Calculated properties

| crystal | symmetry | method | remark | result |
|---|---|---|---|---|
| LuFe6Ge6 | P6/mmm | PBE | - | atomic volume 13.9 Å³ per atom |
| Co$_{3}$F$_{10}$ | P$\bar{1}$ | r2SCAN+U | - | net magnetic moment μ 0.23 Bohr magnetons per atom |
| VTc$_{3}$Ru$_{2}$Rh$_{2}$ | Pmm2 | r2SCAN | - | E$_{f}$ -0.16 eV per atom |
| Zr2Te | P63/mmc | r2SCAN | - | net magnetic moment μ 0.00 Bohr magnetons per atom |
| KLi2H3S3 | Cm | HSE06 | - | calculated VBM–CBM gap 4.49 eV |
| RbAlTi$_{2}$O$_{6}$ | Immm | r2SCAN+rVV10 | - | calculated VBM–CBM gap 3.55 eV |
| Hf$_{9}$C$_{8}$ | P$\bar{3}$m1 | r2SCAN | - | atomic volume 13.2 Å³ per atom |
| CaCN$_{2}$ | Pnnm | r2SCAN | - | net magnetic moment μ 0.00 Bohr magnetons per atom |
| KHg(CN)$_{3}$ | Cmcm | r2SCAN+rVV10 | - | net magnetic moment μ 0.00 Bohr magnetons per atom |
| LiHfTiO4 | Imma | HSE06 | - | calculated E$_{g}$^dir 2.45 eV |
| Lu$_{3}$Hf$_{2}$Bi$_{3}$ | P6$_{3}$/mcm | r2SCAN | - | atomic volume 25.1 Å³ per atom |
| NiHfS$_{2}$ | P3m1 | r2SCAN | - | net magnetic moment μ 0.00 Bohr magnetons per atom |
| Cs3Au3As2 | Cmce | r2SCAN+rVV10 | - | net magnetic moment μ 0.00 Bohr magnetons per atom |
| Cu$_{4}$Mn$_{7}$O$_{16}$ | C222$_{1}$ | r2SCAN | the magnetic order is undecided | maximum local magnetic moment 2.78 Bohr magnetons; μ_0M_s 0.89 T |
| CsHgI$_{3}$ | P4/mbm | r2SCAN+rVV10 | - | E$_{f}$ -0.91 eV per atom |
| LuHf$_{2}$TaO$_{8}$ | Cmc2$_{1}$ | PBEsol | - | calculated VBM–CBM gap 3.79 eV |
| beta-BaCu$_{2}$S$_{2}$ | - | r2SCAN+rVV10 | - | theoretical density 5.81 g/cm3; E$_{compound}$ − E$_{competing}$ phases 8 meV per atom; cohesive energy of the solid 4.46 eV per atom |
| Nb$_{9}$O$_{18}$I$_{10}$ | C2/m | r2SCAN+rVV10 | - | theoretical density 5.41 g/cm3; E$_{compound}$ − E$_{competing}$ phases 8 meV per atom; cohesive energy of the solid 5.59 eV per atom; density of states at the Fermi energy 0.03 per eV per atom |
| HfReSi | P$\bar{6}$2m | PBE | - | theoretical density 13.68 g/cm3; E$_{compound}$ − E$_{competing}$ phases -187 meV per atom; cohesive energy of the solid 7.03 eV per atom; density of states at the Fermi energy 0.24 per eV per atom |
| TbMgZn | P-62m | PBE | 4f moments left out | net magnetic moment μ 0.00 Bohr magnetons per atom |
| BaSi(BO$_{3}$)$_{2}$ | C2/c | r2SCAN | - | E$_{f}$ -2.88 eV per atom |
| Li3MgCuN2 | Imma | HSE06 | - | net magnetic moment μ 0.00 Bohr magnetons per atom |
| HgPdF$_{4}$ | P4/mbm | r2SCAN | - | E$_{f}$ -1.46 eV per atom |
| RaHgPb | P6$_{3}$mc | r2SCAN | - | atomic volume 37.8 Å³ per atom |
| MgHfSn | P6$_{3}$/mmc | r2SCAN | - | modulus of rigidity (G) 38 GPa; Young's modulus 100 GPa |
| La$_{2}$SnTe$_{3}$ | P4$_{2}$/nmc | PBEsol, at 300 K with vibrations | - | finite-temperature volume V at 300 K (DFT-PBEsol, vibrations included) 30.85 Å³ per atom |
| TlMgBr$_{3}$ | R$\bar{3}$ | r2SCAN+rVV10 | - | calculated VBM–CBM gap 3.61 eV |
| CsHgAs | P6$_{3}$/mmc | r2SCAN+rVV10 | - | net magnetic moment μ 0.00 Bohr magnetons per atom |
| SrHgCd | P$\bar{6}$m2 | r2SCAN | - | theoretical density 7.65 g/cm3; E$_{compound}$ − E$_{competing}$ phases -4 meV per atom; cohesive energy of the solid 1.58 eV per atom; density of states at the Fermi energy 0.62 per eV per atom |
| Cd2P2Se6 | P-31c | r2SCAN+rVV10 | - | E$_{f}$ -0.41 eV per atom |
| KFeTi$_{2}$O$_{6}$ | Immm | r2SCAN | - | maximum local magnetic moment 3.77 Bohr magnetons; μ_0M_s 0.00 T; magnetic energy difference ΔE = E$_{other}$ − E$_{FM}$ (lowest-energy other order) -110 meV per magnetic atom |
| K$_{2}$S$_{3}$ | Cmc2$_{1}$ | PBE | - | net magnetic moment μ 0.00 Bohr magnetons per atom |